Simulation summary

## amorphous-phase InGaZnO4, O atom (neighbours Ga at 1.97 Å (which has 5 O), Zn at 2.11 Å (5 O), In at 2.16 Å (5 O), In at 2.33 Å (4 O); 3.54 Å from the defect) at an O vacancy (charge 0; the missing O was bonded to 2 In, 1 Ga and 1 Zn; nearest metals In at 1.9 Å, Zn at 2.0 Å, Ga at 2.0 Å, In at 2.1 Å and Zn at 3.3 Å), spectral broadening 1 eV, measured ZnO peak used as the energy calibration standard
r²SCAN with half a core hole results
remark: such values missed their lab check; a learned potential made the glass
oxygen K-edge XAS onset (0.25 Mb cross-section threshold): 531.76 eV
center of mass of the O K-edge XAS spectrum between 528 and 548 eV: 538.54 eV
O K-edge XAS peak position (1st of 3 peaks): 534.8 eV
O K-edge XAS peak position (peak 2 of 3): 541.9 eV
energy position of peak 3 of 3 in the O K-edge absorption spectrum: 545.1 eV